Computed values

According to PET-MAD-S 1.6 (machine-learned potential), tetragonal YScGa6 (#123) (remark: without LO-TO splitting) has an ω_max(Γ) of 229 cm-1.
According to PET-OMat-S (machine-learned potential), BaCaSr2Zn2Bi4 (Cm) (+1.5% biaxial strain in the (001) plane) has a volume of 35 Å³ per atom.